## bare (111)-oriented iridium surface, surface Ir atom (bonded to 9 Ir, and to Si of the adsorbate; 0.1 Å above the adsorbate-free surface's top heavy atom) beside intact adsorbed SiHCl3, adsorbate coverage of 0.98 per nm²
r²SCAN on r²SCAN+rVV10 geometries results
remark: partly dissociated, with a bond stretched by over 18%; at best metastable, as a reacted form is lower
Bader effective charge of iridium in the ground state: -0.53 e
final-state Bader charge of Ir, including the core-hole charge: -0.66 e